First-principles data

| crystal | symmetry | system | theory | result |
|---|---|---|---|---|
| ZrS2I2 | P-1 | sheet, thickness of 2 layers | r²SCAN+D3(BJ) | ionization potential 6.21 eV |
| Ti2Ge | I4/mcm | - | DFT-PBEsol | average volume per atom 15.8 Å^3/atom |